Simulation summary

Compound; Symmetry; System; Method; Remark; Result
monoclinic ZrO2; P21/c; Sn on Zr's site, net spin 0 μB at charge 0 and 1 μB at charge -1; HSE06; one charge is never the lowest (negative U); "total mass-weighted distortion ΔQ (0/-1) 1.95 amu^½ Å; largest atomic displacement between the 0 and -1 charge states 0.21 Å"
gallium zinc oxide (amorphous, 1 Ga per 1 Zn); -; "Ga atom (with a share of the trapped electrons; neighbours O at 1.87, 1.91 and 1.93 Å; nearest metal Ga at 2.49 Å; 2.54 Å from the defect) at interstitial H (charge -1; as a hydroxyl; nearest metals Ga at 2.5 Å, Zn at 2.6 Å, Zn at 2.8 Å, Zn at 2.8 Å and Ga at 3.1 Å)"; r2SCAN; "a learned potential made the glass; metals trap two of the electrons; includes a lasting rearrangement of the glass"; change in atomic-sphere s occupancy Δns (same atom, with the defect minus without) 0.10
H atom transfer from adsorbed AlH(CH3)2Cl to the Al-terminated NiAl(100) surface, leaving Al(CH3)2Cl*; -; -; r2SCAN+rVV10//rev-vdW-DF2; "the same calculation in rev-vdW-DF2 missed its lab check; a bond is so stretched that an adsorbate may be little more than its pieces"; activation energy from the adsorbed reactant 0.70 eV
cubic Ta; Im-3m; vacancy-mediated bismuth diffusion, substitutional on the Ta site, paired with V_Ta; optB86b-vdW on r2SCAN geometries; not checked against measurements; "3D migration barrier 1.10 eV; E_saddle,max (solute hops) − E_min (solute–vacancy pair) 0.40 eV; solute–vacancy binding energy (positive = attractive) 0.68 eV"
intermediate (local minimum) of Sn-O bond breaking in SnF3-OSn(OH)3 (SnO2 cluster model) by HF and H3O⁺ in water; -; "3 further explicit waters, etchant at 1 mol/L, its parts already together, a path on which the metal first binds the new group; at this point: with the bond whole and a new group other than water on the metal"; B3LYP-D4/C-PCM; -; Sn–O distance to the leaving group 2.099 Å
XeF2 on bare wurtzite-structured ZnO(10-10); -; non-dissociative adsorption, θ = 0.75 nm⁻²; r2SCAN+rVV10; at best metastable, as a reacted form is lower in r2SCAN+rVV10; "min. d(F–Zn), adsorbate F to surface Zn 2.06 Å; largest Xe-F bond length change upon adsorption 0.096 Å"
AlN(10-10) with one NH2 on each surface Al atom and one H on each surface N atom; -; Zr atom (bonded to 4 Cl, and to 2 N of the surface) of intact adsorbed ZrCl4, coverage 1.08 × 10¹⁴ cm⁻²; HSE06 ΔSCF on r2SCAN+rVV10 geometries; "not checked against measurements; less sure for a transition metal in a compound"; ΔEB(Zr 3d5/2) relative to Zr bound to 4 Cl in ZrCl4(g) -3.15 eV
indium gallium oxide (amorphous, 1 In per 5 Ga); -; "O atom (bonded to 3 Ga; 3.66 Å from the defect) at interstitial H (charge +1; as a hydroxyl; nearest metals Ga at 2.3 Å, Ga at 2.5 Å, Ga at 2.7 Å, In at 2.9 Å and In at 3.1 Å)"; r2SCAN; "not checked against measurements; a learned potential made the glass; without the cell's charged background, about 0.2 eV higher per unit of positive charge; with the core hole its sign may differ"; "initial-state contribution to the O 1s binding energy shift from the average over O atoms in the defect-free film -0.03 eV; initial-state O 1s core-level shift (CLS) from the same atom's binding energy in the pristine structure 0.21 eV"
pristine Rh(111); -; "Cl atom (bonded to W, and to Rh of the surface; one of 2 alike) of intact adsorbed WCl6, coverage 1.01 × 10¹⁴ cm⁻²"; r2SCAN on r2SCAN+rVV10 geometries; at best metastable, as a reacted form is lower; "Bader atomic charge q(Cl) in the electronic ground state -0.47 e; q_Bader(Cl) with the core hole (hole charge included) -0.01 e; Bader electrons gained by the adsorbate upon core-hole creation (overestimates the charge transfer) 0.75"
bare GaP(110); -; "etch step *GaF2 + HF(g) → *GaF2-F + H (on 1 P), where F is shared with Ga (HF splitting its H-F bond; once the site has reacted with 2 HF), 1.25 nm² cell"; r2SCAN+rVV10; -; length of the newly formed Ga-F bond in the product 1.96 Å
carbon at the Σ3 (110) twist boundary in body-centered cubic tungsten; -; 0.85 nm² per solute atom; RPBE; only its sign in r2SCAN was checked against measurements; effect of solute on work of separation, per solute atom, Rice-Wang (positive = cohesion-enhancing, negative = embrittling), ground-state solute site on either fracture surface -0.72 eV
substitutionally C-doped InAlP2 (P-4m2, 3.12% of P sites, 6.8×10²⁰ cm⁻³); -; ordered alloy supercell, periodic charge-neutral doping, pristine r2SCAN lattice constants, SOC not included; HSE06 on r2SCAN geometries; this method missed its lab check; "computed bandgap shift of the undoped host with the same number of holes and a uniform compensating background -0.005 eV; optical effective mass of the undoped host with the same number of holes in a jellium background 0.621 m0; bare plasma energy of the undoped host with the same number of holes in jellium 1.23 eV"
hexagonal N6Ta5; P63/mcm; magnesium at the tantalum position, lowest-energy inequivalent site; optB86b-vdW on r2SCAN geometries; not checked against measurements; heat of solution of magnesium (references: bulk Mg and bulk Ta) -1.13 eV
Zr; P63/mmc; Fe migration by the interstitial mechanism; RPBE on r2SCAN geometries; the same calculation in r2SCAN missed its lab check; highest saddle-point energy relative to the substitutional solute 0.43 eV
Si in place of C close to the boundary between the Al2O3 film and the 4H-SiC(0001) substrate; -; in 4H-SiC, 5.8 Å from interface 2 on the C face (000-1) facing Al2O3, bonded to 4 Si; TASK; "one site in one model; the same calculation in HSE06 missed its lab check"; Et − Ev (+1/0), 4H-SiC 0.08 eV
β-Ga2O3; C2/m; Hf on Ga's site next to In on Ga's site, charge +1, on the Ga site with 6 O at 1.94 to 2.07 Å, atom: Hf with 6 O at 2.01 to 2.15 Å, part of the defect; r2SCAN; -; ground-state q_Bader(Hf) 2.65 e
Al(CH3CH(CH2)CH3)3I(a) → Al(CH3CH(CH2)CH3)2I(a) + CH3CH(CH2)CH3(a) on Al-terminated D0_23-type ZrAl3(110); -; -; harmonic transition-state theory on RPBE//rev-vdW-DF2; "an adsorbate has partly split; an earlier saddle may be higher; the saddle is mainly another motion than the bond's breaking"; "log₁₀ of the forward rate constant kf (s⁻¹) at 200 °C 0.3; log₁₀ of the forward rate constant kf (s⁻¹) at 300 °C 2.4; log₁₀ of the forward rate constant kf (s⁻¹) at 400 °C 3.8"
six-coordinate site of α-AlF3(01-12); -; reaction Al(C2H5)* + F* + Zn(C2H5)2(g) → Al(C2H5)2* + ZnF(C2H5)(g) at a top Al atom (originally bonded to 6 F), surface area of 1.92 nm² per cell; ωB97M-V//r2SCAN+rVV10; "not checked against measurements; a state may be metastable"; reaction energy of the ligand's uptake 2.13 eV
single adatom of Mg at a step of type A (square microfacet) on Re(0001); -; -; r2SCAN+rVV10; this method missed its lab check on barriers; "hop barrier on the terrace at the top of the step 0.081 eV; hop barrier for an adatom attached at the step's foot, moving along the step 0.274 eV; barrier for adatom descent by rolling over the step edge, from the upper-edge site 0.475 eV; EES (hopping), descent saddle relative to terrace saddle 0.427 eV"
BCl3/F-covered GaN(0001), 3 F per 4 top Ga; -; non-dissociative adsorption, θ = 0.95 nm⁻²; r2SCAN+rVV10; "the slab has an unscreened polarization field; a bond of the surface opens"; "min. d(Cl–Ga), adsorbate Cl to surface Ga 2.36 Å; min. d(B–F), adsorbate B to surface F 1.41 Å; largest B-Cl bond length change upon adsorption 0.193 Å"
indium gallium oxide (amorphous, 2 In per 1 Ga); -; Ga atom (bonded to 5 O at 1.88 to 2.06 Å), sample 8, generated by quenching, no defect introduced; r2SCAN; "such values missed their lab check; a learned potential made the glass"; "⁷¹Ga quadrupole coupling constant (C_Q) -17.5 MHz; quadrupolar asymmetry parameter ηQ 0.43"
an extra Ga atom in amorphous W39Si23N38; -; relaxed from the largest voids, mean over sites; RPBE on r2SCAN geometries; "not checked against measurements; a learned potential made the glass; the glass settled further at some sites"; formation energy in the Ga-rich limit (bulk Ga reference) 0.20 eV
decomposition of surface-bound RuO4 to surface-bound RuO3 and O on Ru(0001) with 5.9 coadsorbed CH3 per nm²; -; in-plane cell area 1.02 nm²; harmonic transition-state theory on optB88-vdW//rev-vdW-DF2; "the same calculation in rev-vdW-DF2 missed its lab check on clean surfaces' barriers; any barrier to entering the layer is left out; may be too fast, as any rise to the separated fragments isn't counted"; base-10 logarithm of the reaction probability per incident gas molecule at 300 °C, if not blocked by the layer 0.0
reaction MoO2(acac)2* → MoO2(acac)* + acac* on Mo(321); -; acac: acetylacetonate; optB88-vdW//rev-vdW-DF2; this method puts whole depositions too far uphill; ΔrE for separately adsorbed species -1.71 eV